BEEF-vdW predicts that tetragonal NiSnN2 (I-42d) has a calculated E_g of 0.0 eV.